Calculated properties

CuIr (R$\bar{3}$m) by r2SCAN+D3(BJ) -> N(E) within ~0.2 eV of E$_F$ 1.058 states/eV per atom, mean magnitude of the group velocity on the Fermi surface 4.026 10⁵ m/s, energy per atom referenced to the C2/m structure -370.2 meV atom⁻¹
MgNi$_4$Si (P$\bar{6}$m2), at 10 GPa by PET-MAD-S 1.6 (machine-learned potential) -> volume per atom 10.7 Å3/atom
BaCaMg$_4$Sb$_4$ (P2/m) by PBE+D3 -> computed band-gap energy 0.86 eV
MnN$_2$Sn (P3m1), +1.5% biaxial strain in the (0001) plane by rev-vdW-DF2 -> unit-cell edge length a 3.197 angstrom, unit cell dimension c 6.819 angstrom, mass per unit volume 5.548 g/cm3, average distance from each atom to its closest neighbor 1.942 angstrom, minimum first-shell distance around N 1.837 angstrom, maximum distance from N to its first-shell neighbors 1.892 angstrom
geikielite (magnesium titanate) by PBE0 -> computed band-gap energy 6.01 eV [lab value: band gap 3.7 eV (298 K)]
cubic perovskite potassium niobate, -0.8% uniaxial strain along [111] by GW (G0W0 from PBE) -> computed E$_g$ (direct) 3.083 eV
K$_2$NbO$_6$Sb (Pmm2) by HSE06@PBE -> computed E$_g$ (direct) 3.289 eV
tantalum trialuminide (Cmmm) by PET-OMat-S (machine-learned potential) -> softest optical mode frequency at q = 0 (negative if unstable) 118.3 cm⁻¹
AuGeSc (P6$_3$mc) by TPSS (remark: doubtful) -> N(E) within ~0.2 eV of E$_F$ 0.201 states/eV per atom
rutile GeO2 (P42/mnm) by GGA-PBE -> bulk modulus B$_0$ 202 GPa [lab value: bulk modulus 250 GPa (rutile type)]
CoLa$_2$O$_6$Zr (Fm$\bar{3}$m) by MACE-MPA-0 (machine-learned potential) (remark: not the ground state) -> volume per atom 13.3 Å3/atom
Hg$_3$S$_5$SeZn$_3$ (P3m1), +1% biaxial strain in the (0001) plane by WC -> volume per atom 23.6 Å3/atom
2H-AlAuO$_2$, -0.5% biaxial strain in the (0001) plane by HSE06@PBE -> computed band-gap energy 1.54 eV
BiBrMo (P$\bar{6}$m2) by PBE+D3(BJ) -> N(E) within ~0.2 eV of E$_F$ 1.112 states/eV per atom
iron (I4/mmm) by GGA-PBE -> unit-cell edge length a 2.418 angstrom, unit cell dimension c 3.678 angstrom, mass per unit volume 8.626 g/cm3, average distance from each atom to its closest neighbor 2.418 angstrom, minimum first-shell distance around Fe 2.418 angstrom, maximum distance from Fe to its first-shell neighbors 2.511 angstrom [lab value: Fe (Im-3m): density 7.86 g/cm³ (pure)]
RbCuScN2 (P-4m2), +2% uniaxial strain along [100] by GGA-PBE -> unit cell dimension c 6.409 angstrom, mass per unit volume 3.825 g/cm3, average distance from each atom to its closest neighbor 2.262 angstrom, minimum first-shell distance around N 2.050 angstrom, maximum distance from N to its first-shell neighbors 2.167 angstrom, mean strain normal to the load axis -0.751 %
AlBP$_2$ (Pmma) by LDA -> N(E) within ~0.2 eV of E$_F$ 0.037 states/eV per atom
Cu$_5$Ni$_4$Sn$_3$ (P3m1) by GGA-PBEsol -> unit-cell edge length a 4.206 angstrom, unit cell dimension c 10.29 angstrom, mass per unit volume 9.573 g/cm3, average distance from each atom to its closest neighbor 2.552 angstrom
Rb2SnPbI6 (P4/mmm) by GGA-PBEsol -> second-order elastic constant C$_{44}$ 3.26 GPa
ScInNb2O8 (P2), +4.5% shear strain between [001] and [010] by GGA-PBE -> electron effective mass 1.86 m₀
ordered Zr$_{0.5}$Ti$_{0.5}$Si (P2$_1$/m) by GGA-PBE -> volume per atom 16.4 Å3/atom
HfTiBN (R3m), +1% biaxial strain in the (0001) plane by LAK -> N(E) within ~0.2 eV of E$_F$ 0.205 states/eV per atom, mean magnitude of the group velocity on the Fermi surface 4.752 10⁵ m/s
O$_7$ScSi$_2$Y (C2), +1% uniaxial strain along [100] by HSE06 -> computed E$_g$ (direct) 6.765 eV
Ba$_2$O$_6$PbZr (Fm$\bar{3}$m) by optB88-vdW -> bulk modulus B$_0$ 133 GPa